fcc Ar (Fm-3m) (at 1.5 GPa) was studied in vdW-DF3-opt2, where its cell volume per atom equals 29.3 Å3/atom.